DFT results

We ran r²SCAN on the (130) surface of ScGe2 (Cmcm) and found that its work function is 4.18 eV.

We ran r²SCAN on GeVTe₆ (#12) and found that its atomic volume is 31.1 Å^3/atom.

We ran DD-r2SCANH with spin-orbit coupling on spinel MgRh₂O₄ (#227) and found that its calculated bandgap energy is 3.30 eV.

When a neutral missing Zn atom in AgZn₂InS₄ (#82) (Zn-rich growth conditions) is calculated with r²SCAN, the E_f is 3.95 eV.

When Tb4SiSe3 (I4/mmm) is calculated with r²SCAN, the shear modulus is 51 GPa and the modulus of elasticity is 127 GPa.

We ran r²SCAN on InGaN2 (Pmc21) and found that its density is 6.61 g/cc, its energy relative to competing phases is 33 meV per atom and its cohesive energy Ec is 4.05 eV atom⁻¹.

We ran revTPSS on TaCuGa2 (P4/mmm) and found that its E_f is -0.25 eV atom⁻¹.

We ran r²SCAN on ZrTi₁₅N₁₆ (#229) and found that its density is 5.55 g/cc, its energy relative to competing phases is 16 meV per atom, its cohesive energy Ec is 6.69 eV atom⁻¹ and its DOS at the Fermi level is 0.37 per eV per atom.

We ran r²SCAN on the (201) surface plane of strontium metaniobate (SrNb₂O₆) (#62) and found that its surface energy per unit area is 0.81 J m-2.

When zincblende vanadium monoarsenide is calculated with r2SCAN+rVV10, the atomic volume is 22.6 Å^3/atom.

We ran DD-RSH-CAM with spin-orbit coupling on Cu₃Ta₇O₁₉ (#176) and found that its calculated bandgap energy is 3.33 eV.

We ran r2SCAN+rVV10 on BiSc₃S₆ (#11) and found that its magnetic moment is 0.00 μB/atom.

Experiment gives TiSi2 (C49, Cmcm) a Young's modulus of 142 GPa (film, wafer curvature). Experiment gives TiSi2 (Fddd) a shear modulus of 115 GPa. We ran PBEsol on C49 titanium disilicide (#63) and found that its shear modulus is 116 GPa and its modulus of elasticity is 273 GPa.

We ran r2SCAN+rVV10 on a (112̄0)-oriented Ti₃NiZn₂ surface (#164) and found that its surface energy per unit area is 2.01 J m-2.

We ran PBEsol on LiY27B53 (P-6m2) and found that its density is 5.12 g/cc, its energy relative to competing phases is 27 meV per atom and its DOS at the Fermi level is 0.37 per eV per atom.

We ran r2SCAN0 on Ba₇Sr₈Mg(O₂)₁₆ (#1) and found that its magnetic moment is 0.00 μB/atom.